DFT results

With PET-OMat-S (machine-learned potential), we obtain for a K<sub>Ba</sub> center in CuCa<sub>2</sub>SrBa [#10] (on 1 of 6 sublattice sites) a substitution energy E<sub>sub</sub> of 0.23 eV. With PBEsol+D3, we obtain for a Mg<sub>In</sub> center (site 2 of 3) in In<sub>3</sub>PAs<sub>2</sub> [#4] (on 1 of 12 sublattice sites) (remark: doubtful: it includes the strain energy of another functional's geometry) a substitution energy E<sub>sub</sub> of -0.12 eV. With HSE06, we obtain for an Al<sub>In</sub> center in In<sub>2</sub>ZnBa<sub>4</sub> [#139] (on 1 of 8 sublattice sites) a substitution energy E<sub>sub</sub> of 0.81 eV. Calculations on a Ga<sub>Si</sub> center in AlCaSi [#109] (on 1 of 10 sublattice sites) with PBEsol yield a substitution energy E<sub>sub</sub> of 0.12 eV.